DFT results

(0001) Nb2Mo3Ni7P11S2 surface (space group P3m1) by RPBE → C adsorption energy (RPBE) 4.85 eV, ΔE_ads(CH3) at the RPBE level 0.73 eV, C adsorption energy minus CH3 adsorption energy (RPBE) 4.12 eV
Cs3NaSe (space group Pm-3m), neutral Cs vacancy, Cs-rich by r²SCAN+rVV10 → defect formation enthalpy ΔH_f 1.91 eV